First-principles data

Within DFT (LDA), a neutral As-on-N antisite (site 2 of 3) in In6N5As [Cm] (36-atom cell) is found to have a calculated occupied-unoccupied gap of 0.000 eV.

A Sc-for-Mg substitution in layered hexagonal MgMoN2 (with 25% scandium) was studied in DFT-r2SCAN, where its calculated occupied-unoccupied gap equals 0.000 eV.

Within rVV10, a S-for-Te substitution (next to 3 Sb) in BiSb3Te3 [C2/m, no. 12] (on 1 of 18 sublattice sites) is found to have a calculated occupied-unoccupied gap of 0.000 eV.

A Bi-for-Sn substitution in Sn2WMo2S10 (tin tungsten molybdenum sulfide) [P1, no. 1] (on 1 of 4 sublattice sites) was studied in DFT-r2SCAN, where its calculated occupied-unoccupied gap equals 0.000 eV.

Neutral antisite Ge on the Sn sublattice (next to 3 Ge and 1 Sn) in Sn3Ge2Si2 [P1, no. 1] (calculated in a cell of 28 atoms) was studied in DFT-r2SCAN, where its calculated occupied-unoccupied gap equals 0.000 eV.

A Sn-for-P substitution (site 2 of 5) in Ga5AlP5Sb [Pmm2, no. 25] (with 20% tin) was studied in DFT-HSE06, where its calculated occupied-unoccupied gap equals 0.000 eV.

A neutral Sb vacancy (site 7 of 8) in ordered Ga0.625Al0.375Sb [Cm, no. 8] (calculated in a cell of 48 atoms) was studied in DFT-PBEsol, where its calculated occupied-unoccupied gap equals 0.000 eV.

Within DFT-PBEsol, neutral antisite In on the Al sublattice (site 2 of 3) in ordered In0.25Ga0.375Al0.375Sb [P1, no. 1] (calculated in a cell of 32 atoms) is found to have a calculated occupied-unoccupied gap of 0.075 eV.